HSE06+D3(BJ) predicts that Al₂S₃ [C2/m] has a theoretical direct band gap of 3.257 eV. When Al2S3 (α, P61) is measured, the band gap is 4.1 eV (300 K).